HfZrTiN3 (P3m1), neutral Zr vacancy, 24-atom cell / DFT (PBEsol) / mean radial displacement of the defect's first coordination shell (positive outward): 0.053 angstrom / maximum atomic displacement in the host lattice: 0.111 angstrom
Ge5Si3 (P3m1), neutral Ge vacancy (site 3 of 5), 32-atom cell / DFT (PBE) / mean radial displacement of the defect's first coordination shell (positive outward): -0.170 angstrom / maximum atomic displacement in the host lattice: 0.385 angstrom
LiMnAs (P4/nmm), neutral As-on-Mn antisite, 24-atom cell / DFT (PBEsol) / mean radial displacement of the defect's first coordination shell (positive outward): 0.210 angstrom / maximum atomic displacement in the host lattice: 0.213 angstrom
CdCaO2 (P4/mmm), neutral Cd_{Ca} center, periodic cell with 32 atoms / DFT (PBEsol) / mean radial displacement of the defect's first coordination shell (positive outward): 0.005 angstrom / maximum atomic displacement in the host lattice: 0.023 angstrom
TiMg2GeO6 (R3), neutral Ti_{Ge} center, periodic cell with 40 atoms / DFT (PBEsol) / mean radial displacement of the defect's first coordination shell (positive outward): 0.039 angstrom / maximum atomic displacement in the host lattice: 0.061 angstrom
Y2PCl3 (P4/mmm), neutral Va_{Cl} center (4-fold site), periodic cell with 24 atoms / DFT (PBEsol) / mean radial displacement of the defect's first coordination shell (positive outward): 0.023 angstrom / maximum atomic displacement in the host lattice: 0.078 angstrom
Al4CuCo (P4/mmm), neutral Va_{Cu} center, periodic cell with 24 atoms / DFT (PBEsol) / mean radial displacement of the defect's first coordination shell (positive outward): -0.052 angstrom / maximum atomic displacement in the host lattice: 0.086 angstrom
MoNbSSe3 (P3m1), neutral Va_{Se} center (site 1 of 3), periodic cell with 24 atoms / PBE+D3(BJ) / mean radial displacement of the defect's first coordination shell (positive outward): 0.143 angstrom / maximum atomic displacement in the host lattice: 0.237 angstrom
Zn4HgCdTe6 (P3m1), neutral Zn_{Te} center (site 5 of 6), periodic cell with 36 atoms / DFT (PBE) / mean radial displacement of the defect's first coordination shell (positive outward): 0.002 angstrom / maximum atomic displacement in the host lattice: 1.018 angstrom
Ba2SnTiO6 (Fm-3m), neutral Ba vacancy, 30-atom cell / DFT (PBE) / mean radial displacement of the defect's first coordination shell (positive outward): 0.043 angstrom / maximum atomic displacement in the host lattice: 0.121 angstrom
NiPdGeSi (P21/m), neutral Va_{Ge} center, periodic cell with 32 atoms / DFT (PBEsol) / mean radial displacement of the defect's first coordination shell (positive outward): 0.009 angstrom / maximum atomic displacement in the host lattice: 0.095 angstrom
Pt3SSe3Te2 (P3m1), neutral Va_{Pt} center (next to 6 Se), periodic cell with 36 atoms / PBE+D3(BJ) / mean radial displacement of the defect's first coordination shell (positive outward): 0.130 angstrom / maximum atomic displacement in the host lattice: 0.184 angstrom
ordered Mg0.5Zn0.5O (C2), neutral Mg_{Zn} center (site 2 of 3), periodic cell with 36 atoms / DFT (PBEsol) / mean radial displacement of the defect's first coordination shell (positive outward): -0.010 angstrom / maximum atomic displacement in the host lattice: 0.017 angstrom
LuNi2B2C (lutetium nickel borocarbide) (I4/mmm), neutral Va_{B} center, periodic cell with 30 atoms / DFT-LDA / mean radial displacement of the defect's first coordination shell (positive outward): -0.236 angstrom / maximum atomic displacement in the host lattice: 0.236 angstrom
Ga2CS (R3m), neutral Ga vacancy (3-fold site), 28-atom cell / DFT-LDA / mean radial displacement of the defect's first coordination shell (positive outward): 0.250 angstrom / maximum atomic displacement in the host lattice: 0.250 angstrom
zincblende scandium mononitride (F-43m), neutral Va_{Sc} center, periodic cell with 32 atoms / DFT (PBE) / mean radial displacement of the defect's first coordination shell (positive outward): 0.350 angstrom / maximum atomic displacement in the host lattice: 0.350 angstrom